[PBEsol] orthorhombic Ca5Zn2Al in Fmmm, orthorhombic, neutral Al antisite on the Zn site, 32-site supercell: DOS within ~0.4 eV of E_F = 0.888 states/eV per atom
[r2SCAN+SOC] Sc5Ag4In in P4/mmm: DOS within ~0.2 eV of E_F = 0.723 states/eV per atom
[B1WC] monoclinic CsNa2TaSeS3 in Cm, monoclinic (remark: doubtful: it includes the strain energy of another functional's geometry): excess enthalpy over a mechanical mixture of I-42m CsNa2TaS4 and I-42m CsNa2TaSe4 = -1.294 meV atom⁻¹
[r²SCAN] hexagonal Ti4ZnGeC2 (11-20) in P-6m2, hexagonal, 6.1-Å-thick slab: vacuum work function = 3.4 eV
[WC] orthorhombic MgSc4In3 in Pmma, orthorhombic, Ta-for-Sc substitution (site 2 of 2), site fraction 1/16 (remark: doubtful: it includes the strain energy of another functional's geometry): substitutional energy = 1.8 eV
[PET-MAD-S 1.6 (machine-learned potential)] rhombohedral Au2AgZn in R-3m, rhombohedral: E_f = -0.1 eV per atom
[Stillinger-Weber (force field)] trigonal Zn5HgSe4Te2 in P31m, trigonal: bulk modulus = 69 GPa
[HISS] cubic TiVRhGa in F-43m, cubic, Cu-for-Rh substitution, site fraction 1/8: calculated largest gap near E_F = 1.129 eV, calculated HOMO-LUMO energy gap ΔE_HL = 1.129 eV, total spin magnetic moment of the cell = 26 μB, largest local magnetic moment (spin contribution) = 2.634 μB